Simulation summary

1. ruthenium monoaluminide (RuAl) in Pm-3m, no. 221, randomly placed S atoms on Al sites, Al-site fraction 12%, overall site fraction 6.1/100: r²SCAN on PBEsol geometries density of states at the Fermi level 0.59 states/(eV atom)